PET-MAD predicts that a cubic Ir2ScEr(110) slab [Fm-3m] has an energy of the N2 dissociation transition state, optimised and evaluated with a machine-learned interatomic potential of 0.36 eV, a ΔE_ads of undissociated N2 (relaxed and computed with an ML potential) of -0.77 eV and a machine-learned force field (MLFF) energy of side-by-side N2 dissociation products at MLFF-optimized geometries of -0.51 eV.
PET-MAD gives a tetragonal Ir2NdSi2(001) slab [I4/mmm] an energy of the N2 dissociation transition state, optimised and evaluated with a machine-learned interatomic potential of -0.69 eV, a ΔE_ads of undissociated N2 (relaxed and computed with an ML potential) of -1.76 eV and a machine-learned force field (MLFF) energy of side-by-side N2 dissociation products at MLFF-optimized geometries of -4.34 eV.